Simulation summary

r²SCAN gives a tetragonal ThRu2Ge2(001) slab (space group I4/mmm) (different surface termination) a surface energy per unit area of 1.36 J/m^2.
r2SCAN+D4 predicts that a trigonal Ga2GeS2(0001) slab (space group P-3m1) has a surface energy per unit area of 0.12 J/m^2.
HSE06+D3 gives trigonal In11Si12AsSe36 (space group P321) a ΔHf of -0.57 eV/atom.
r²SCAN gives tetragonal Sm4Ni6Si6I (space group P-4m2) (remark: 4f levels left out) a computed electronic band gap of 0.00 eV.